Simulation summary

## ottemannite Sn2S3 (Pnma), at 600 K
r2SCAN+rVV10 results
cubic forces at classical thermal displacements percent of harmonic: 23
four phonon percent of heat carrying phonons scattering: 17
tunnelling percent of conductivity: 19

## VY3O6 (Cmc2_1), 300 K
r2SCAN+U results
cubic forces at classical thermal displacements percent of harmonic: 15
four phonon percent of heat carrying phonons scattering: 4
tunnelling percent of conductivity: 11

## LaTeF (P6_3/mmc), 600 K
DFT-r2SCAN results
cubic forces at classical thermal displacements percent of harmonic: 23
four phonon percent of heat carrying phonons scattering: 22
tunnelling percent of conductivity: 6

## BaSi2P2 (P42mc), at 600 K
DFT-r2SCAN results
cubic forces at classical thermal displacements percent of harmonic: 25
four phonon percent of heat carrying phonons scattering: 13
tunnelling percent of conductivity: 13

## Mn2TiO4 (P4322), at 300 K
r2SCAN+U results
cubic forces at classical thermal displacements percent of harmonic: 17
four phonon percent of heat carrying phonons scattering: 5
tunnelling percent of conductivity: 10

## Cr2S3 (P2_1/m), 600 K
DFT-r2SCAN results
cubic forces at classical thermal displacements percent of harmonic: 22
four phonon percent of heat carrying phonons scattering: 7
tunnelling percent of conductivity: 3

## BaNdCuO2(BO3) (P4bm), at 300 K
DFT-r2SCAN results
cubic forces at classical thermal displacements percent of harmonic: 15
four phonon percent of heat carrying phonons scattering: 14
tunnelling percent of conductivity: 10

## TaPrO4 (P2_1/c), 300 K
DFT-r2SCAN results
cubic forces at classical thermal displacements percent of harmonic: 14
four phonon percent of heat carrying phonons scattering: 11
tunnelling percent of conductivity: 18

## β-Tm2Si2O7, 600 K
DFT-r2SCAN results
cubic forces at classical thermal displacements percent of harmonic: 19
four phonon percent of heat carrying phonons scattering: 19
tunnelling percent of conductivity: 10

## Fe2Ge3O8 (C2/m), 300 K
r2SCAN+U results
cubic forces at classical thermal displacements percent of harmonic: 13
four phonon percent of heat carrying phonons scattering: 4
tunnelling percent of conductivity: 3

## SnIn2Te (I-42d), 300 K
r2SCAN+rVV10 results
cubic forces at classical thermal displacements percent of harmonic: 21
four phonon percent of heat carrying phonons scattering: 22
tunnelling percent of conductivity: 2

## MgCu2SiSeS3 (Cm), 300 K
DFT-r2SCAN results
cubic forces at classical thermal displacements percent of harmonic: 20
four phonon percent of heat carrying phonons scattering: 12
tunnelling percent of conductivity: 3

## BaCr2S4 (Pmmn), at 300 K
DFT-r2SCAN results
cubic forces at classical thermal displacements percent of harmonic: 16
four phonon percent of heat carrying phonons scattering: 4
tunnelling percent of conductivity: 4

## Zn2BaAs2 (Fddd), 300 K
r2SCAN+rVV10 results
cubic forces at classical thermal displacements percent of harmonic: 23
four phonon percent of heat carrying phonons scattering: 7
tunnelling percent of conductivity: 10

## Nb3S4 (P6_3/m), 600 K
DFT-r2SCAN results
cubic forces at classical thermal displacements percent of harmonic: 21
four phonon percent of heat carrying phonons scattering: 6
tunnelling percent of conductivity: 4

## MoTe2O7 (P2_1/c), 600 K
DFT-r2SCAN results
cubic forces at classical thermal displacements percent of harmonic: 20
four phonon percent of heat carrying phonons scattering: 20
tunnelling percent of conductivity: 50

## Pt2Al (Pnma), at 300 K
DFT-r2SCAN results
cubic forces at classical thermal displacements percent of harmonic: 19
four phonon percent of heat carrying phonons scattering: 10
tunnelling percent of conductivity: 7

## CuAg3F8 (R-3m), 300 K
DFT-r2SCAN results
cubic forces at classical thermal displacements percent of harmonic: 23
four phonon percent of heat carrying phonons scattering: 16
tunnelling percent of conductivity: 19

## GaBiCa2O6 (P2_1/c), 600 K
DFT-r2SCAN results
cubic forces at classical thermal displacements percent of harmonic: 24
four phonon percent of heat carrying phonons scattering: 16
tunnelling percent of conductivity: 34

## CrSO4F (P-1), 300 K
r2SCAN+U results
cubic forces at classical thermal displacements percent of harmonic: 13
four phonon percent of heat carrying phonons scattering: 26
tunnelling percent of conductivity: 6

## Ni9ZnO10 (P-1), 600 K
r2SCAN+U results
cubic forces at classical thermal displacements percent of harmonic: 24
four phonon percent of heat carrying phonons scattering: 12

## ScAsO3 (C2/c), 300 K
DFT-r2SCAN results
cubic forces at classical thermal displacements percent of harmonic: 14
four phonon percent of heat carrying phonons scattering: 4
tunnelling percent of conductivity: 6

## MnGe (P2_13), 600 K
DFT-r2SCAN results
cubic forces at classical thermal displacements percent of harmonic: 29
four phonon percent of heat carrying phonons scattering: 9
tunnelling percent of conductivity: 13

## Ca2YbRuO6 (P21/c), at 300 K
DFT-r2SCAN results
cubic forces at classical thermal displacements percent of harmonic: 16
four phonon percent of heat carrying phonons scattering: 9
tunnelling percent of conductivity: 11